DFT results

orthorhombic Mn2Ir [Cmcm] (double counting: fixed, kelvin: 600) was studied in r²SCAN+DMFT at 600 K with a fixed double counting, where its magnetic-ion character at the poorer band edge in DMFT, set to 0 if gapless or if a wide band determines the gap equals 0.00 %.

orthorhombic MnFe4Si3 [Amm2] (double counting: fixed, kelvin: 600) was studied in r²SCAN+DMFT at 600 K with a fixed double counting, where its magnetic-ion character at the poorer band edge in DMFT, set to 0 if gapless or if a wide band determines the gap equals 0.00 %.

Ca4CoO6 [R-3c] (double counting: following, kelvin: 600) was studied in r²SCAN+DMFT at 600 K, where its magnetic-ion character at the poorer band edge in DMFT, set to 0 if gapless or if a wide band determines the gap equals 73 %.

beta-Mn3Al9Si (double counting: fixed, kelvin: 600) was studied in r²SCAN+DMFT at 600 K with a fixed double counting, where its magnetic-ion character at the poorer band edge in DMFT, set to 0 if gapless or if a wide band determines the gap equals 0.00 %.